First-principles data

Compound  System  Theory  Remark  net Q_Bader/A of the bottom NbSi₂ [e/nm²]  Bader charge per area on the Ru (positive = electron loss) [e/nm²]  Areal net Bader charge of the upper NbSi₂ [e/nm²]
the C40 NbSi2(0001) / 4 atomic planes of hcp Ru(0001) / C40 NbSi2(0001) junction  listed from the bottom up, matched at 1:3:1 surface cells, strained by up to 1.6%, close-packed rows parallel  r²SCAN  an idealized interface  4.4  -8.7  4.4